monoclinic HfO2 (P21/c), Al on Hf's site next to Si on Hf's site by PBE0 → (-/0) charge transition level above the VBM 1.38 eV
triclinic Ca2Bi2O5 (0 1 0) (P-1), terminated by CaBi over BiO by DFT (r2SCAN) → displacement of surface calcium atoms away from the middle of the slab -0.65 Å, displacement of surface bismuth atoms away from the middle of the slab -0.47 Å
rhombohedral Sc4Pt3Zn (0001) (R-3m), terminated by Pt over Sc and, on the other side, terminated by Sc over Pt by DFT (r2SCAN) → average surface energy 1.36 J m-2, average isotropic surface stress (positive = tensile) 1.4 N/m
orthorhombic Sc2Te (1 0 0) (Pnma), terminated by Te over Sc by DFT (r2SCAN) → vacuum work function 3.74 eV
MgBeSn2P4 (I-4), (101) surface, ending in half a plane of Mg over P, from the bulk band edges by hybrid DFT (HSE06) → VBM depth below vacuum 5.16 eV
CuZn2AlS4 (I-42m), N on S's site by r2SCAN with HSE06 band edges (remark: further charges may be stable) → ZPL position for electron capture by a center of charge 0 2.26 eV, reorganization energy for electron capture by the q = 0 defect 0.25 eV, average phonon energy for electron capture in charge state 0 44 meV, S (Huang–Rhys, lower bound) for e⁻ capture at q = 0 5.6, classical electron capture barrier for charge state 0 4.06 eV, emission peak energy for radiative electron capture in charge state 0 2.02 eV
α-TiNBr (Pmmn), vacant bromine site by DD-RSH-CAM (remark: further charges may be stable) → (0/+) charge transition level above the VBM 2.18 eV, (0/+) charge transition level below the CBM 0.01 eV
rhombohedral La3Mn2Sb3O14 (10-14) (R-3m), terminated by a half-occupied layer of O over La2Sb2O6, from the bulk band edges by r2SCAN+U → CBM depth below vacuum 3.98 eV
orthorhombic BaCu(CO3)F2 (Pbcm), neutral vacant carbon site, C-rich by DFT (r2SCAN) → unrelaxed defect formation energy 9.86 eV, change in net magnetic moment 0.0 Bohr magnetons
rhombohedral Sr3MgPtO6 (R-3c), vacant oxygen site, in the growth that favours it most by r2SCAN with HSE06 band edges (remark: further charges may be stable) → formation energy for EF in the middle of the band gap 1.72 eV
monoclinic Ti5N2 (C2/c) by DFT (r2SCAN) → Ti–N nearest-neighbor distance 2.06 Å
cubic Sr3NF3 (2 1 0) (Pm-3m), terminated by SrF2 over Sr2NF, from the bulk band edges by hybrid DFT (HSE06) → VBM depth below vacuum 2.80 eV